Task: estimate the B3LYP-D4/C-PCM with no outer waters result for aqueous [Pt(C3H4N2)2(H2O)2]²⁺ (square planar, singlet, ligand bound by 2 ring N, protonated at ring N ×2; ligand, in any protonation state: imidazole).
Answer: O-H bond length of the most positive H 0.974 Å, zero-point energy 523.8 kJ/mol and coordination number of Pt 4

Task: estimate the ωB97M-V//r2SCAN+rVV10 result for the reaction O-H* + Zr(NMe2)4 → O-Zr(NMe2)3* + HNMe2 (first ligand exchange) on hydroxylated m-ZrO2(-111) with 4.5 bridging OH groups per nm² (1.33 nm² cell) (remark: r2SCAN+rVV10 missed its lab check on barriers; a higher saddle may lie on the way; a lower path may exist; the path ends above the lowest product, and the step's own rise may be far lower).
Answer: overall barrier (largest rise from any state to a later one, desorption included) 0.78 eV

Task: estimate the DFT (PBEsol) result for a single Pt adatom at a square-microfacet (A-type) step on the Ru(0001) surface.
Answer: distance to the nearest Ru atom (at the step's foot) 2.57 Å, Bader charge (at the step's foot) -0.42 e and magnitude of its Hirshfeld spin moment (at the step's foot) 0.00 μB

Task: estimate the r2SCAN meta-GGA result for an O atom (bonded to 1 Ga and 2 Zn; 3.12 Å from the defect) at interstitial H (charge +1; as a hydroxyl; nearest metals Zn at 2.4 Å, Zn at 2.4 Å, Zn at 2.4 Å, Zn at 2.7 Å and Ga at 2.7 Å) in amorphous gallium zinc oxide with an atomic Ga:Zn ratio of 1:1 (remark: not checked against measurements; a learned potential made the glass; without the cell's charged background, about 0.2 eV higher per unit of positive charge; with the core hole its sign may differ).
Answer: initial-state O 1s binding-energy shift (relative to its element's mean in the defect-free film) -0.12 eV and initial-state O 1s binding-energy shift (relative to the same atom without the defect) -0.11 eV

Q: What does HSE06+D3(BJ) give for Hf substituting for Mo near the interface of amorphous HfO2 on single-layer MoS2 (3.0 Å into the monolayer MoS2 from interface 2, at a site bonded to 6 S) (remark: one site in one model; this method missed its lab check)?
A: The isotropic Mo-95 hyperfine coupling of the atom with the most spin (charge state +1) is 31.8 MHz.

Task: estimate the rev-vdW-DF2 result for the gas-to-solid reaction forming one MoSi2(s) from Mo(PF3)6(g) and 4 Si2Cl6(g), with 6 SiCl4(g) and 6 PF3(g) as by-products (remark: this method missed its lab check, putting depositions too far uphill).
Answer: electronic reaction energy 1.29 eV, reaction free energy with each gas at 1 bar (200 °C) -4.18 eV, reaction free energy with each gas at 1 bar (300 °C) -5.20 eV and reaction free energy with each gas at 1 bar (400 °C) -6.19 eV

Task: estimate the binary-encounter-Bethe (BEB) theory on G0W0 levels//ωB97X-D3(BJ) result for gaseous AgCl(N2) (name: chloro(dinitrogen)silver) (remark: not checked against measurements).
Answer: total electron-impact ionization cross section at 10 eV 0.0504 Å², total electron-impact ionization cross section at 12 eV 0.852 Å², total electron-impact ionization cross section at 15 eV 2.36 Å², total electron-impact ionization cross section at 20 eV 4.78 Å², total electron-impact ionization cross section at 30 eV 8.40 Å² and total electron-impact ionization cross section at 50 eV 11.4 Å²

Task: estimate the PBE0-D3(BJ)//ωB97X-D3(BJ) result for the pre-reaction complex of the gas-phase ligand exchange Ta(CH3)2F3 + Al(CH3)3 → Ta(CH3)3F2 + Al(CH3)2F (singlet) (remark: not checked against measurements).
Answer: enthalpy at 298 K relative to the separated reactants -49.2 kJ/mol

Q: What does HSE06 ΔSCF on r2SCAN+rVV10 geometries give for a surface Ti atom (bonded to 5 O, and to Cl of the adsorbate; 0.8 Å below the adsorbate-free surface's top heavy atom) beside intact adsorbed Cl2 on bare (101) surface of anatase TiO2 (coverage 0.86 per nm²) (remark: its lab check passed, but had no case like this; its calibration, in a metal, may not carry over; less sure for a transition metal in a compound)?
A: The core-level Ti 2p3/2 binding energy (from the vacuum level of the adsorbate-free surface, calibrated to one measured line) is 463.54 eV.

Q: What does PBEsol on r2SCAN geometries give for Ir migration by the vacancy mechanism in HfN in Fm-3m (on Hf's site, paired with a vacancy of Hf, rich limits set by the pure elements or spontaneous vacancies, ignoring other compounds) (remark: the same calculation in r2SCAN missed its lab check; diffusion in real samples may be far faster)?
A: The activation energy of diffusion with equilibrium vacancies (Hf-rich) is 4.69 eV and the activation energy of diffusion with equilibrium vacancies (N-rich) is 2.79 eV.

Task: estimate the r2SCAN on r2SCAN+rVV10 geometries result for the reaction Si-O + CH3OH → Si-OCH3 + H-O of one molecule with one Si-O bond in borophosphosilicate glass (Si28B6P4O75, B:P:Si = 3:2:14) (at one 1.62 Å bond picked as typical, with the attacked Si bonded to 4 O, and the leaving O to 2 Si at an angle of 143° to the bond) (remark: the same calculation in r2SCAN+rVV10 missed its lab check on reaction energies; the glass is a bond-switching model).
Answer: reaction energy (from the free gas and the empty glass, negative if favourable) 0.81 eV

Q: What does ωB97M-V//ωB97X-D3(BJ) give for the gas-phase dissociative ionization e⁻ + Co(MeCp)(chd) → Co(MeCp) + chd⁺ + 2 e⁻ (chd: 1,3-cyclohexadiene) (remark: not checked against measurements; the double hybrid and the other functionals disagree)?
A: The thermochemical threshold energy at 0 K is 10.27 eV.

Q: What does G0W0@ωB97X-D3(BJ)//ωB97X-D3(BJ) give for gaseous ReO(OH) (name: hydroxooxorhenium) (remark: not checked against measurements)?
A: The binding energy of occupied level 1 (counted from the highest, with levels of like energy grouped) is 7.9 eV, the binding energy of occupied level 2 (counted from the highest, with levels of like energy grouped) is 9.1 eV, the binding energy of occupied level 3 (counted from the highest, with levels of like energy grouped) is 9.9 eV, the binding energy of occupied level 4 (counted from the highest, with levels of like energy grouped) is 12.9 eV, the binding energy of occupied level 5 (counted from the highest, with levels of like energy grouped) is 13.2 eV and the binding energy of occupied level 6 (counted from the highest, with levels of like energy grouped) is 13.6 eV.

Q: What does LAK ΔSCF on r2SCAN geometries give for an O atom (neighbours Zn at 1.88 Å (which has 3 O), Zn at 1.96 Å (4 O), Zn at 2.00 Å (4 O), Zn at 2.08 Å (4 O)) in amorphous gallium zinc oxide with an atomic Ga:Zn ratio of 1:5 (defect-free, quenched sample 4) (remark: not checked against measurements; a learned potential made the glass)?
A: The core-level O 1s binding-energy shift (relative to its element's mean in the defect-free film) is 0.28 eV.

Q: What does harmonic transition-state theory on r2SCAN+rVV10//rev-vdW-DF2 give for the Langmuir–Hinshelwood step H* + Ti(CH3)Cl3* → Ti(CH3)Cl2* + HCl* over silicon-terminated C49-TiSi2(021) (a < c < b cell) (remark: the same calculation in rev-vdW-DF2 missed its lab check on barriers; an adsorbed state has a lower form, perhaps behind a barrier; only an estimate, as no saddle converged)?
A: The log10 of the forward rate constant in s⁻¹ (200 °C, per site at unit coverages) is 1.9, the log10 of the forward rate constant in s⁻¹ (300 °C, per site at unit coverages) is 3.8 and the log10 of the forward rate constant in s⁻¹ (400 °C, per site at unit coverages) is 5.1.

Task: estimate the B2GP-PLYP-D3(BJ)//ωB97X-D3(BJ) result for the gas-phase dissociative ionization e⁻ + Zr(NMe2)2(OH)2 → Zr(NMe2)(OH)2 + NMe2⁺ (rearranged) + 2 e⁻ (remark: not checked against measurements).
Answer: thermochemical threshold energy at 0 K 9.48 eV

Q: What does DFT (PBEsol) give for diffusion of the interstitial N along the coincidence interface of Al3Sc(111) with Ti-terminated TiN(111) (matched at 1:4 surface cells, rotated by 0°, TiN strained by -3.4% and -3.4%) (remark: the same calculation in r2SCAN missed its lab check; an idealized interface)?
A: The segregation energy from the same defect in bulk Al3Sc (negative if bound) is -1.04 eV.

Q: What does HSE06 hybrid DFT give for Au on Ti's site in tetragonal SrTiO3 in I4/mcm (charge -2, spin 1/2, about C1 symmetry, nucleus: O with 1 Ti at 1.75 Å, 1 Au at 2.31 Å and 3 Sr at 2.45 to 3.08 Å, 2.31 Å from the atom with the most spin) (remark: this charge is never the stable one; some of the distortion may be the host's own)?
A: The principal ¹⁷O hyperfine value (smallest in size) is 7.07 MHz, the principal ¹⁷O hyperfine value (middle in size) is 7.94 MHz, the principal ¹⁷O hyperfine value (largest in size) is 8.13 MHz and the core-polarization part of the isotropic ¹⁷O hyperfine coupling is -0.07 MHz.

Q: What does RPBE ΔSCF on r2SCAN+rVV10 geometries give for a Cl atom (bonded to 3 Rh of the surface; one of 2 alike) of reacted MoOCl4 (split into Cl2MoO (on Rh) and 2 × Cl (on Rh)) on bare Rh(111) (coverage 1.01 per nm²) (remark: its lab check passed, but had no case like this; other products may be lower)?
A: The core-level Cl 2p3/2 binding energy (from the Fermi level, calibrated to one measured line) is 198.65 eV.

Task: estimate the r2SCAN with a full core hole result for an O atom (of a hydroxyl; neighbours Ga at 1.90 Å (which has 4 O), Ga at 1.94 Å (4 O); H at 0.979 Å; 0.98 Å from the defect) at interstitial H (charge +1; as a hydroxyl; nearest metals Ga at 2.4 Å, Ga at 2.4 Å, Ga at 3.0 Å, Ga at 3.1 Å and In at 3.4 Å) in amorphous indium gallium oxide with an atomic In:Ga ratio of 1:2 (1 eV broadening, energy scale calibrated to ZnO's measured peak) (remark: such values missed their lab check; a learned potential made the glass).
Answer: onset of the O K-edge absorption (where the cross-section reaches 0.25 Mb) 534.59 eV, centroid of the O K-edge absorption (over 528 to 548 eV) 539.42 eV, peak energy of the O K-edge absorption (1st of 2 peaks) 537.0 eV and peak energy of the O K-edge absorption (2nd of 2 peaks) 543.9 eV

Task: estimate the PBE0-D3(BJ)//ωB97X-D3(BJ) result for the gas-phase dissociative ionization e⁻ + MnCp(C2H4)(CO)2 → MnCp(CO)2⁺ + C2H4 + 2 e⁻ (remark: not checked against measurements; the double hybrid and the other functionals disagree; a ground state's spin is unsure).
Answer: thermochemical threshold energy at 0 K 7.90 eV

Q: What does transition-state theory on HSE06-D3(BJ)//r2SCAN+rVV10 give for the reaction Si-H* + SiH3(NSi2H6) → Si-NSi2H6* + SiH4 (ligand's swap with surface hydrogen) on Si(100)-(2×1), with one H on each dimer atom (1.18 nm² cell) (remark: not checked against measurements)?
A: The log10 of the rate constant of crossing the barrier in s⁻¹ (from the adsorbed state, 300 °C) is -2.6 and the log10 of the rate constant of crossing the barrier in s⁻¹ (from the adsorbed state, 400 °C) is -0.6.

Task: estimate the r2SCAN meta-GGA result for a free-standing 0.44 nm diameter [111] nanowire of OsSi in Pm-3m (6 atoms per repeat, as Os3Si3) (remark: magnetic here, unlike the bulk, perhaps spuriously).
Answer: density of states at the Fermi level 0.490 states/(eV atom)

Q: What does PBEsol ΔSCF on r2SCAN+rVV10 geometries give for a surface O atom (bonded to O and 3 La; 2.7 Å below the adsorbate-free surface's top heavy atom) beside reacted XeF2 (split into Xe (with no bond to the surface) and 2 × F (on La)) on hydroxylated hexagonal La2O3(0001), with 10.0 OH per nm² (coverage 0.83 per nm²) (remark: its lab check passed, but had no case like this; one of several forms of this termination; the surface is metastable, as it has a lower form; the substrate's O line converged slowly; other products may be lower; a little less sure, as it converged slowly)?
A: The core-level O 1s binding-energy shift (relative to the substrate's own line) is 2.85 eV.